PBEsol run on Ca3Ag3As2P (space group P-62m) finished: volume = 20.1 Å3/atom
r2SCAN+SOC run on Mg3Ir2PdIn3 (space group P-62m) finished: volume = 18.0 Å3/atom
SCAN run on ordered Ba0.5Sr0.5RuO3 (space group Imm2) (remark: doubtful) finished: volume = 12.4 Å3/atom
EAM (force field) run on Ag8Al (space group I4/mmm) finished: volume = 17.0 Å3/atom